Ag_Cu substitutional defect in amorphous Cu50Ta50, averaged over sites; r²SCAN (remark: not checked against measurements; a learned potential made the glass; only 2 sites gave a value); substitutional defect formation energy (bulk Ag and bulk Cu reservoirs): 0.96 eV
Ru in place of one Pt atom 4.0 Å below the Si-terminated PtSi(011) surface, axes b < a < c; RPBE on rescaled rev-vdW-DF2 geometries (remark: the same calculation in rev-vdW-DF2 missed its lab check on pure metals); E_f(Ru_Pt) with respect to solid Ru and Pt: -0.16 eV
Ti_Ta defect 4.0 Å beneath the Al-terminated (110) surface of Al3Ta; r²SCAN+rVV10 on rescaled rev-vdW-DF2 geometries (remark: the same calculation in rev-vdW-DF2 missed its lab check on pure metals); E_f(Ti_Ta) with respect to solid Ti and Ta: -0.25 eV
As_Si defect 0.4 Å beneath the Sc-terminated (010) surface of ScSi, axes c < a < b; RPBE on rescaled rev-vdW-DF2 geometries (remark: the same calculation in rev-vdW-DF2 missed its lab check on pure metals); ΔE for host + AsH3(g) → host with As in place of one Si + 3/2 H2(g) + Si(s): -0.77 eV; E_seg (vs. equivalent site 5.4 Å deep, negative when this site is preferred): -0.21 eV
Si-terminated tetragonal WSi2(112) surface with one Si atom at 2.5 Å depth replaced by C; RPBE on rescaled rev-vdW-DF2 geometries (remark: the same calculation in rev-vdW-DF2 missed its lab check on pure metals); reaction energy for C substitution on the Si site, consuming CH4(g) and producing 2 H2(g) and Si(s): 3.76 eV; E_seg (vs. equivalent site 4.4 Å deep, negative when this site is preferred): -1.09 eV
Ru in place of one Ir atom in the top plane of the stepped Ir(211) surface; r²SCAN+rVV10 on rescaled rev-vdW-DF2 geometries (remark: the same calculation in rev-vdW-DF2 missed its lab check on pure metals); E_f(Ru_Ir) with respect to solid Ru and Ir: 0.13 eV; E_seg (vs. equivalent site 4.6 Å deep, negative when this site is preferred): 0.32 eV
one W atom filling a monovacancy 3.0 Å beneath the Mo(100) surface; BEEF-vdW on rescaled rev-vdW-DF2 geometries (remark: the same calculation in rev-vdW-DF2 missed its lab check on pure metals); E_f(W_Mo) with respect to solid W and Mo: 0.00 eV; E_seg (vs. equivalent site 4.6 Å deep, negative when this site is preferred): -0.02 eV
Ge_Ni in δ-Ni2Si(100) (Ni-terminated, 3.8 Å below the surface), c > a > b cell setting, Ge does not stay on the site when relaxed; rev-vdW-DF2 (remark: this method missed its lab check on pure metals; the clean slab may be magnetic; a host atom moved far off its site); incorporation energy of Ge in place of Ni with respect to crystalline Ge and ferromagnetic crystalline Ni: 1.46 eV
N incorporated at one Si lattice site in the surface plane of NiSi(111) with mixed Ni–Si termination, c > a > b cell setting, N does not stay on the site when relaxed; BEEF-vdW on rescaled rev-vdW-DF2 geometries (remark: the same calculation in rev-vdW-DF2 missed its lab check on pure metals); ΔE for host + NH3(g) → host with N in place of one Si + 3/2 H2(g) + Si(s): 1.27 eV; E_seg (vs. equivalent site 4.9 Å deep, negative when this site is preferred): -2.51 eV
Al in place of one Si atom in the top plane of the Ru/Si-terminated CsCl-type RuSi(110) surface; r²SCAN+rVV10 on rescaled rev-vdW-DF2 geometries (remark: the same calculation in rev-vdW-DF2 missed its lab check on pure metals); E_f(Al_Si) with respect to solid Al and Si: -0.34 eV; E_seg (vs. equivalent site 4.2 Å deep, negative when this site is preferred): 0.25 eV
Au_W substitutional defect in amorphous W4N, averaged over sites; PBEsol on r²SCAN geometries (remark: not checked against measurements; a learned potential made the glass); substitutional defect formation energy (bulk Au and bulk W reservoirs): 0.88 eV
one F atom filling a monovacancy 4.3 Å beneath the Rh(111) surface; BEEF-vdW on rescaled rev-vdW-DF2 geometries (remark: the same calculation in rev-vdW-DF2 missed its lab check on pure metals); E_f(F_Rh) vs. HF(g) − 0.5 H2(g) and solid Rh: 3.67 eV